Within SG4, a neutral Ca vacancy in Ca2Zn2In in P4/mbm (30-atom cell) is found to have an average DOS within approximately ±0.4 eV of the Fermi level of 0.581 states/eV per atom. Within MACE-MPA-0 (machine-learned potential), a tin substitutional on tellurium in stannite-type CdCu2GeTe4 (1 out of 16) is found to have a ΔE_sub of 0.99 eV.